With hybrid DFT (HSE06), we obtain for near-interface C_O plus H in an a-Al₂O₃/a-InGaZnO₄ stack (3.5 Å into the a-InGaZnO₄ from interface 2) (remark: one site in one model; one charge is only metastable; the glass itself may hold the carrier; the passivant doesn't stay bonded at the defect; includes a wider rearrangement of the stack; an unsure charge correction; this method missed its lab check) a transition level above valence band of amorphous InGaZnO4 (+5/+1) of 2.70 eV.
Calculations on near-interface C_O plus H in an a-SiO₂/a-InGaZnO₄ stack (6.4 Å into the a-InGaZnO₄ from interface 2) with TASK (remark: one site in one model; one charge is only metastable; includes a wider rearrangement of the stack; an unsure charge correction; its depth differs with its charge; the same calculation in HSE06 missed its lab check) yield a transition level above valence band of amorphous InGaZnO4 (+5/+4) of 3.58 eV.
Calculations on missing O atom with H added, near the boundary of amorphous HfO₂ on amorphous InGaZnO₄ (6.3 Å into the a-InGaZnO₄ from interface 1) with hybrid DFT (HSE06) (remark: one site in one model; a metastable level; the glass itself may hold the carrier; the passivant doesn't stay bonded at the defect; includes a wider rearrangement of the stack; its depth differs with its charge; this method missed its lab check) yield a transition level above valence band of amorphous InGaZnO4 (+2/+1) of 1.66 eV.